With r2SCAN+rVV10, we obtain for 4H-structured LaScO$_3$ (fully relaxed) (remark: not checked against measurements; the 4H hexagonal cell's phonons weren't tested) an energy relative to perovskite of 638.3 meV per formula unit.
With PBEsol, we obtain for ilmenite-type CdZrO3 (stress-free) (remark: not checked against measurements; the ilmenite-type cell's phonons weren't tested) an energy relative to perovskite of -19.5 meV per formula unit.
Calculations on SmScO$_3$ ilmenite (fully relaxed) with LDA (remark: not checked against measurements; the ilmenite-type cell's phonons weren't tested) yield an energy relative to perovskite of 528.6 meV per formula unit.
Calculations on 4H-structured SrHfO$_3$ (fully relaxed) with LDA (remark: not checked against measurements; the 4H hexagonal cell's phonons weren't tested) yield an energy relative to perovskite of 705.4 meV per formula unit.
Calculations on 4H-structured SrZrO$_3$ (fully relaxed) with LDA (remark: not checked against measurements; the 4H hexagonal cell's phonons weren't tested) yield an energy relative to perovskite of 676.4 meV per formula unit.
Calculations on PrScO$_3$ ilmenite (fully relaxed) with LDA (remark: not checked against measurements; the ilmenite-type cell's phonons weren't tested) yield an energy relative to perovskite of 712.4 meV per formula unit.
Calculations on ilmenite-type CaTiO3 (stress-free) with HSE06 on r2SCAN+rVV10 geometries (remark: not checked against measurements; the ilmenite-type cell's phonons weren't tested) yield an energy relative to perovskite of 175.0 meV per formula unit.
Calculations on 4H hexagonal DyAlO3 (stress-free) with r2SCAN+rVV10 (remark: not checked against measurements; the 4H hexagonal cell's phonons weren't tested) yield an energy relative to perovskite of 596.9 meV per formula unit.
With r2SCAN+rVV10, we obtain for 4H-structured LaYO$_3$ (fully relaxed) (remark: not checked against measurements; the 4H hexagonal cell is probably only metastable; the 4H hexagonal cell is partly reconstructed; the 4H hexagonal cell's phonons weren't tested) an energy relative to perovskite of 529.5 meV per formula unit.
With LDA, we obtain for ilmenite-type GdAlO3 (stress-free) (remark: not checked against measurements; the ilmenite-type cell's phonons weren't tested) an energy relative to perovskite of 1156.4 meV per formula unit.
Calculations on 4H-structured NdScO$_3$ (fully relaxed) with HSE06 on r2SCAN+rVV10 geometries (remark: not checked against measurements; the 4H hexagonal cell's phonons weren't tested) yield an energy relative to perovskite of 559.9 meV per formula unit.
With HSE06 on r2SCAN+rVV10 geometries, we obtain for 4H hexagonal TbScO3 (stress-free) (remark: not checked against measurements; the 4H hexagonal cell's phonons weren't tested) an energy relative to perovskite of 447.4 meV per formula unit.
Calculations on ilmenite-type NaNbO3 (stress-free) with LDA (remark: not checked against measurements; the ilmenite-type cell's phonons weren't tested) yield an energy relative to perovskite of 69.6 meV per formula unit.
Calculations on BaSnO$_3$ ilmenite (fully relaxed) with r2SCAN+rVV10 (remark: not checked against measurements; the ilmenite-type cell's phonons weren't tested) yield an energy relative to perovskite of 663.8 meV per formula unit.
With r2SCAN+rVV10, we obtain for defect-pyrochlore-structured PbZrO$_3$ (fully relaxed) (remark: not checked against measurements; the defect-pyrochlore cell's phonons weren't tested) an energy relative to perovskite of 661.0 meV per formula unit.
Calculations on 4H-structured BaTiO$_3$ (fully relaxed) with HSE06 on r2SCAN+rVV10 geometries (remark: not checked against measurements; the 4H hexagonal cell's phonons weren't tested) yield an energy relative to perovskite of 112.7 meV per formula unit.